DFT results

At the r2SCAN meta-GGA level, monoclinic Ba<sub>2</sub>Ir<sub>4</sub>O<sub>18</sub>Ti<sub>3</sub> (No. 14) shows an energy above hull (E<sub>hull</sub>) of 3 meV/atom, an atomisation energy per atom of 5.69 eV per atom, a D<sub>calc</sub> of 7.50 g/cm³ and a formation energy per atom including spin-orbit coupling of -2.085 eV per atom.